Calculated properties

Compound  Space group  Functional  Surface formation energy [J/m2]
(021)-oriented Sr₄HfTi₃O₁₂ surface  No. 65  r²SCAN+rVV10  1.59